{"compound": "Pm3̄m TmAu (110) on Cm ScAl₃N₄ (010) [wurtzite (11-20)]", "method": "r2SCAN+rVV10", "shortest film–substrate distance [Å]": 2.14, "potential step due to the interface dipole [eV]": 0.389}